Calculated properties

B3LYP-D4/C-PCM predicts that the first transition state in the aqueous cleavage of the Si-Sb bond of SiH2(OH)-SbH2 (a cluster model of antimony-doped silicon) by NH2O⁻ (3 further explicit waters, etchant at 1 mol/L, associative path; at this point: Si-O forms) has a Si-Sb distance (bond to the leaving group) of 2.597 Å, a magnitude of the imaginary frequency of 100 cm-1, a Si-O distance (forming bond) of 2.423 Å and an angle between the forming bond and the bond to the leaving group of 77 degrees.
B3LYP-D4/C-PCM predicts that the second intermediate in the aqueous cleavage of the Si-Sb bond of SiF3-SbH2 (a cluster model of antimony-doped silicon) by OH⁻ (3 further explicit waters, etchant at 1 mol/L, associative path; at this point: with the bond broken and a new group on the center) has a Si-Sb distance (bond to the leaving group) of 4.355 Å, a Si-O distance (new bond) of 1.576 Å and an angle between the new bond and the bond to the leaving group of 84 degrees.